DFT (r2SCAN) run on zircon (ZrSiO4), Au_i diffusion, path: the lowest for long-range travel along one line, charge -1 (remark: a rival form or path lies close; not checked against measurements) finished: migration barrier at a hydrostatic volume change of -1.5% = 0.336 eV, migration barrier at a hydrostatic volume change of +1.5% = 0.260 eV, migration barrier at -2% biaxial strain in the (001) plane = 0.439 eV, migration barrier at +2% biaxial strain in the (001) plane = 0.087 eV, migration barrier at -1% strain under uniaxial stress along [100] in the most favourable orientation = 0.330 eV, migration barrier at +1% strain under uniaxial stress along [100] in the most favourable orientation = 0.230 eV
ωB97M-V/SMD//B3LYP-D4 run on second intermediate in the aqueous cleavage of the Si-O bond of Si(OH)F2-OSiH3 (a cluster model of SiO2) by water, 1 further explicit water, in pure water, associative path; at this point: adduct finished: Si-O Wiberg bond order (bond to the leaving group) = 0.56, intrinsic atomic orbital charge on the central Si = 1.96 e, intrinsic atomic orbital charge on the leaving O = -0.94 e
DFT (r2SCAN) run on one extra Rb atom in porous carbon-doped silicon oxide (SiCOH) with two methyl groups for each three Si, charge 0 e, most stable site in each amorphous cell, cell-averaged (remark: the glass is a bond-switching model; charge or spin leaves the guest in some cells) finished: Bader charge of Rb = 0.44 e, net spin moment = 1 μB
PBE0-D3(BJ)//ωB97X-D3(BJ) run on the reactant complex of the gas-phase addition Mo((CH3)3CN)2Cl2 + N2H4 → Mo((CH3)3CNH)((CH3)3CN)(NH2NH)Cl2, singlet (remark: not checked against measurements) finished: enthalpy at 298 K relative to the separated reactants = -75.2 kJ/mol
ωB97M-V//ωB97X-D3(BJ) run on gaseous Sn(dmae)2, name: bis(2-dimethylaminoethoxo)tin finished: change in the cation's energy on relaxing from the neutral's geometry = -0.49 eV
r2SCAN+rVV10 run on Ge(100)-(2×1):H,OH (one of each per dimer, OH at the same end of every dimer in a row), gain peak (mostly the O-H stretch of weakly hydrogen-bonded OH bonded to Ge; the lower in wavenumber of 2 such) in the infrared difference spectrum (after less before, reacting groups only, field normal to the surface, 20 cm-1 line width) of the step O-H* + SiMe3(NMe2) → O-SiMe3* + HNMe2, lateral cell size 1.3 nm² (remark: not checked against measurements; the product may have lower forms) finished: infrared intensity gained (per cell, as that of one line of the same height) = 6.5 km/mol
hybrid DFT (HSE06) run on rutile SnO2 (space group P42/mnm), Cl_O, net charge +1 e (remark: its small supercell probably lowers the symmetry) finished: distance from Cl to Sn (the nearest Sn among the neighbors of Cl and of its starting site) = 2.35 Å, distance from Cl to Sn (the 2nd to 3rd nearest Sn among the neighbors of Cl and of its starting site) = 2.39 Å, distance from Cl to O (the nearest O among the neighbors of Cl and of its starting site) = 2.73 Å
binary-encounter-Bethe (BEB) theory on G0W0 levels//ωB97X-D3(BJ) run on gaseous NbCl4(NHtBu), name: (tert-butylamido)tetrachloroniobium (remark: not checked against measurements) finished: peak total electron-impact ionization cross section = 32.2 Å², electron energy at the peak of the ionization cross section = 71 eV
PBEsol on HSE06 geometries run on zinc-blende InP (space group F-43m), O on P's site next to S on P's site, charge +1, spin 1/2, about Cs symmetry (remark: this charge is never the stable one) finished: net spin on all the In atoms = 0.44 electrons, net spin on all the O atoms = 0.10 electrons, net spin on all the P atoms = 0.43 electrons, net spin on all the S atoms = 0.03 electrons
transition-state theory on RPBE with r2SCAN+rVV10's prefactor run on isolated Ni adatom at the B-type step (triangular microfacet) on Au(111) (remark: the same calculation in r2SCAN+rVV10 missed its lab check on barriers; the adatom is metastable, as it's lower once it enters or rearranges the surface; the prefactor is assumed, and may be tenfold off) finished: rate per path of descending the step by exchange (25 °C) = 1.3e+10 s⁻¹, rate per path of descending the step by exchange (100 °C) = 3.4e+10 s⁻¹
RPBE on rescaled r2SCAN geometries run on Ni3Si (space group Pm-3m), He_i, p(He) = 1 bar, compound formation neglected (remark: not checked against measurements) finished: log10 of the solubility in He atoms per host atom (100 °C) = -74.7, log10 of the solubility in He atoms per host atom (400 °C) = -44.1, log10 of the solubility in He atoms per host atom (800 °C) = -29.9
ωB97M-V/SMD//B3LYP-D4 with no outer waters run on aqueous [Ce(C5H8NO2)(H2O)7]²⁺ ion, tricapped trigonal prismatic, doublet, ligand bound by 1 amine N and 1 carboxyl O; ligand, in any protonation state: L-prolinate finished: HOMO energy = -8.884 eV, LUMO energy (may be a diffuse state) = 0.293 eV, continuum solvation energy = -991.2 kJ/mol, dipole moment (about the center of mass) = 19.02 D
LAK on r2SCAN geometries run on amorphous 3:1:1 indium-gallium-zinc oxide, O atom (bonded to 3 In; 2.84 Å from the defect) at an O vacancy (charge 0; the missing O was bonded to 4 In; nearest metals In at 1.9 Å, In at 2.3 Å, In at 2.6 Å, In at 2.6 Å and In at 2.8 Å) (remark: such values missed their lab check; a learned potential made the glass; it may ionize in a larger cell) finished: quadrupole coupling C_Q of ¹⁷O = 5.17 MHz
transition-state theory on HSE06-D3(BJ)//r2SCAN+rVV10 run on hydroxylated m-HfO2(-111) with 2.3 terminal and 2.3 bridging OH per nm², reaction O-H* + SiH2Me2 → O-SiHMe2* + H2 (first ligand exchange), periodic cell with a 1.31 nm² cross section (remark: r2SCAN+rVV10 missed its lab check on barriers; a higher saddle may lie on the way; other bonds change too) finished: log10 of the rate constant of crossing the barrier in s⁻¹ (from the adsorbed state, 300 °C) = 5.7, log10 of the rate constant of crossing the barrier in s⁻¹ (from the adsorbed state, 400 °C) = 6.7
HSE06 (partly with r2SCAN force constants) + T-matrix and Boltzmann transport run on beta-Si3N4 (space group P63/m), Se_N, N 2c site on the threefold axis, charge state -1, free-carrier scattering neglected, defect concentration 1 × 10²⁰ cm⁻³, 300 K, RTA (remark: the same calculation in r2SCAN missed its lab check on dopants that give free carriers; the defect's scattering is probably a little low; may not be converged in the phonon mesh; this method makes the pure crystal's conductivity far too high) finished: phonon frequency (below which 50% of the heat is carried) = 2.6 THz, phonon mean free path (below which 50% of the heat is carried) = 440 nm
r2SCAN+rVV10 run on Mo(CO)6-adsorbed slab of hydroxylated β-Ga2O3(010) with 5.8 terminal OH and 5.8 bridging OH per nm², molecularly adsorbed at 0.73 per nm² finished: shortest hydrogen bond (O-H···O, from the surface's H to the acceptor) = 2.06 Å, largest change in Mo-C bond length on adsorption = -0.034 Å
r2SCAN+rVV10 run on 4H-SiC(000-1) surface with every top C atom bearing one H, once 4.1 H/nm² have been adsorbed, lateral cell area of 0.98 nm² (remark: a rebuilt layer, which a real surface needn't reach; on the hexagonally stacked one of this polytype's two terraces; this method missed its lab check on level shifts) finished: shift of the vacuum level from the unmodified surface (against the potential deep in the slab) = 0.46 eV
r2SCAN ΔSCF on r2SCAN+rVV10 geometries run on bare MgO(100), surface Mg atom (bonded to 5 O, and to O of the adsorbate; 0.1 Å above the adsorbate-free surface's top heavy atom; one of 4 alike) beside intact adsorbed Ti(OiPr)4, coverage 0.57 per nm² (remark: its lab check passed, but had no case like this) finished: core-level Mg 2p3/2 binding-energy shift (relative to the substrate's own line) = 0.61 eV, initial-state part of the Mg 2p3/2 shift (relative to the substrate's own line) = 0.52 eV, final-state (screening) part of the Mg 2p3/2 shift (relative to the substrate's own line) = 0.09 eV
transition-state theory with Eckart tunneling on ωB97M-V//ωB97X-D3(BJ) run on IrClF5 + HCl → IrCl2F4 + HF (gas-phase protonolysis) (remark: this method missed its lab check on rates; one step's saddle wasn't found in DFT; strong spin-orbit coupling is left out) finished: log10 of the rate constant in cm³ molecule⁻¹ s⁻¹ (100 °C, high-pressure limit) = -19.6, log10 of the rate constant in cm³ molecule⁻¹ s⁻¹ (200 °C, high-pressure limit) = -18.0, log10 of the rate constant in cm³ molecule⁻¹ s⁻¹ (300 °C, high-pressure limit) = -16.9, log10 of the rate constant in cm³ molecule⁻¹ s⁻¹ (400 °C, high-pressure limit) = -16.1
HSE06 on r2SCAN geometries run on BAs:C (F-43m, N_C = 5.7×10²⁰ cm⁻³, 1.56% of B sites), regularly spaced neutral dopants, constrained to the pristine r2SCAN cell, no SO coupling (remark: this method missed its lab check) finished: optical effective mass (undoped host with as many electrons in rigid bands) = 0.325 m_e, unscreened plasma energy (undoped host with as many electrons in rigid bands) = 1.56 eV
LAK on r2SCAN geometries run on amorphous 1:4:1 indium-gallium-zinc oxide, O atom (bonded to 1 In and 2 Ga; 3.77 Å from the defect) at an O vacancy (charge 0; the missing O was bonded to 3 Ga; nearest metals Ga at 1.4 Å, Ga at 1.7 Å, Ga at 2.0 Å, Ga at 3.3 Å and Ga at 3.7 Å) (remark: such values missed their lab check; a learned potential made the glass; includes a lasting rearrangement of the glass) finished: quadrupole coupling C_Q of ¹⁷O = 4.74 MHz
DFT-PBEsol run on a-Ti60Si15N25, liquid-quenched (remark: a learned potential made the glass) finished: typical distance from Si to the nearest Si = 2.66 Å, typical distance from Si to the nearest N = 3.23 Å, typical distance from Si to the nearest Ti = 2.52 Å, typical distance from N to the nearest N = 2.74 Å, typical distance from N to the nearest Ti = 1.99 Å, typical distance from Ti to the nearest Ti = 2.71 Å
binary-encounter-Bethe (BEB) theory on G0W0 levels//ωB97X-D3(BJ) run on gaseous Si(tBu)F2, name: (tert-butyl)difluorosilicon (remark: not checked against measurements) finished: total electron-impact ionization cross section at 10 eV = 0.119 Å², total electron-impact ionization cross section at 12 eV = 0.361 Å², total electron-impact ionization cross section at 15 eV = 1.47 Å², total electron-impact ionization cross section at 20 eV = 4.74 Å², total electron-impact ionization cross section at 30 eV = 10.1 Å², total electron-impact ionization cross section at 50 eV = 14.8 Å²
optB88-vdW on rev-vdW-DF2 geometries run on clean RuAl(110) surface, ordered monolayer of the carboxylic acid C12H24O3 (R-COOH → RCOO* + ½ H2, R = 11-hydroxyundecyl) (remark: not checked against measurements; r2SCAN+rVV10's magnetism here may be an artefact; a small difference, which magnifies errors) finished: reaction energy per added molecule (on going from 3.19 to 3.99 per nm², negative if favourable) = -2.9 eV, reaction energy per added molecule (on going from 3.99 to 5.32 per nm², negative if favourable) = -3.8 eV
r2SCAN ΔSCF on r2SCAN+rVV10 geometries run on bare C54-phase TiSi2(001), N atom (in C2H6N; bonded to 2 C, and to Ti of the surface) of reacted ZrCp(NMe2)3 (split into C9H17N2Zr (on Si and Ti) and C2H6N (on Ti)), 0.64 nm⁻² coverage (remark: not checked against measurements; the thin slab distorts; the surface is metastable, as it has a lower form; other products may be lower) finished: core-level N 1s binding-energy shift (relative to N bonded to 2 C and Zr in gaseous ZrCp(NMe2)3, a mean over 3 such atoms, after adding the adsorbate-free surface's work function) = -1.20 eV, initial-state part of the N 1s shift (relative to N bonded to 2 C and Zr in gaseous ZrCp(NMe2)3, a mean over 3 such atoms, after adding the adsorbate-free surface's work function) = 1.19 eV, final-state (screening) part of the N 1s shift (relative to N bonded to 2 C and Zr in gaseous ZrCp(NMe2)3, a mean over 3 such atoms, after adding the adsorbate-free surface's work function) = -2.39 eV
DFT-PBEsol run on TiN (space group Fm-3m), ordered alloy formed by replacing 1 out of every 8 Ti atoms with Sc, neutral Ti7ScN8 cell of symmetry Fm-3m, in tension along [100], other stresses relaxed finished: true tensile stress (at 15% tensile strain) = 34.6 GPa, true tensile stress (at 17.5% tensile strain) = 33.9 GPa
rev-vdW-DF2//r2SCAN+rVV10 run on Ni(111) slab with an adatom, reaction Ni* + 2 HCl(g) + N2H4(g) → NiCl2(N2H4)(g) + H2(g) at the added Ni atom (originally bonded to 3 Ni), lateral cell area of 1.30 nm² (remark: not checked against measurements) finished: overall reaction energy per atom removed = -0.87 eV
hybrid DFT (HSE06) run on monoclinic ZrO2 (space group P21/c), W on Zr's site, charge 0, spin 1, about C1 symmetry, nucleus: O with 2 Zr at 2.05 to 2.13 Å and 1 W at 2.06 Å, 2.06 Å from the atom with the most spin finished: principal ¹⁷O hyperfine value (smallest in size) = 2.71 MHz, principal ¹⁷O hyperfine value (middle in size) = -3.07 MHz, principal ¹⁷O hyperfine value (largest in size) = 7.56 MHz, core-polarization part of the isotropic ¹⁷O hyperfine coupling = 2.19 MHz
HISS run on V_O with 2 N substituted for 2 adjacent O near the amorphous SiO2/amorphous InGaZnO4 interface (model 2), d_int = 2.3 Å (in a-InGaZnO4, from interface #1) (remark: one site in one model; the glass itself may hold the carrier; involves a charge at which two N have bonded as N2 or its anion; the defect moves or rebonds away from this site; includes a wider rearrangement of the stack; an unsure charge correction; its depth differs with its charge; the same calculation in HSE06 missed its lab check) finished: transition level above valence band of amorphous InGaZnO4 (+5/0) = 3.02 eV
RPBE//rev-vdW-DF2 run on *CH3N(CH3)CH2CHN(CH3)CH3 → *CH3N(CH3)CH2CH + *N(CH3)2 on the Al-terminated (100) facet of NiAl finished: activation barrier from the adsorbed reactant = 0.76 eV
harmonic transition-state theory on optB88-vdW//rev-vdW-DF2 run on reaction Ru(cymene)(tmm)* → Ru(CH2C(CH)CH2)(cymene)* + H* on Ru(0001) precovered with 7.5 CO per nm², 1.59 nm² cell, cymene: p-cymene, tmm: trimethylenemethane (remark: the same calculation in rev-vdW-DF2 missed its lab check on clean surfaces' barriers; a lower path may have been missed; any barrier to entering the layer is left out; may be too fast, as any rise to the separated fragments isn't counted) finished: log10 of the reaction probability per collision from the gas (300 °C, if the layer doesn't block it) = 0.0
hybrid DFT (HSE06) run on zinc-blende BN, Mg_B, spin-polarized, total moment 1 μB at charge state 0 and 0 μB at charge state -1 (remark: from an extrapolated curve; such values missed their lab check) finished: relaxation energy (charge 0, from the geometry of charge -1) = 0.34 eV, Huang Rhys factor (charge 0, from the geometry of charge -1) = 2.9